DFT results

HSE06 predicts that an N vacancy near the Si3N4/Al0.25Ga0.75N interface, polar faces of Al0.25Ga0.75N (depth 5.3 Å in a-Si3N4 from interface 2 with the N face (000-1) of Al0.25Ga0.75N, site with 3 Si neighbours) (remark: one site in one model; a metastable level; a lower state of another sort isn't counted; this method missed its lab check) has a vertical CTL from q = 0 to q = -1 with respect to the Al0.25Ga0.75N VBM of 3.80 eV, a relaxation energy after the vertical transition from charge 0 to -1 of 0.92 eV, a vertical CTL from q = -1 to q = 0 with respect to the Al0.25Ga0.75N VBM of 2.07 eV, a relaxation energy after the vertical transition from charge -1 to 0 of 0.81 eV and a configuration coordinate displacement ΔQ for the 0/-1 transition of 1.8 amu^½ Å.